DFT results

r²SCAN run on Ge (Fd-3m), ordered alloy with Sn on 1 of 2 Ge sites, neutral GeSn cell of symmetry F-43m finished: average lattice parameter a referred to the host unit cell = 6.133 Å, (V_alloy − V_host) per Sn atom = 11.8 Å³
RPBE run on AlN (P6₃mc), ordered alloy with Sc substituting for 1 of 2 Al atoms, wurtzite-type, uncharged AlScN₂ cell in space group P3m1 with full (0001) monolayers of Sc finished: average lattice parameter a referred to the host unit cell = 3.356 Å, c_avg (host-cell basis) = 5.250 Å
r²SCAN run on Si (Fd3̄m), ordered alloy with Se substituting for 1 of 16 Si atoms, charge-neutral Si₁₅Se cell with F4̄3m symmetry finished: average lattice parameter a referred to the host unit cell = 5.464 Å, (V_alloy − V_host) per Se atom = 4.3 Å³
GGA-PBEsol run on GaAs (F4̄3m), ordered alloy with Be substituting for 1 of 8 Ga atoms, charge-neutral Ga₇BeAs₈ cell with F4̄3m symmetry finished: average lattice parameter a referred to the host unit cell = 5.589 Å
GGA-PBEsol run on GaN (P6₃mc), ordered alloy with In substituting for 1 of 6 Ga atoms, wurtzite, charge-neutral Ga₅InN₆ supercell, space group P31m finished: average lattice parameter a referred to the host unit cell = 3.244 Å, c_avg (host-cell basis) = 5.269 Å
r²SCAN run on InP (F4̄3m), ordered alloy with S substituting for 1 of 8 P atoms, charge-neutral In₈P₇S cell with F4̄3m symmetry finished: average lattice parameter a referred to the host unit cell = 5.942 Å, (V_alloy − V_host) per S atom = 7.5 Å³